Experiment gives VC (Fm-3m) a density of 5.77 g/cm³ (face-centred cubic) and a cohesive energy of 6.93 eV per atom (NaCl type). When rock-salt VC [Fm-3m] is calculated with r²SCAN+rVV10, the crystallographic density Dx is 5.90 g/cm^3, the energy above the lowest-energy combination of other phases is 61 meV atom⁻¹, the cohesion energy is 6.89 eV per atom and the Fermi-level density of states is 0.53 per eV per atom.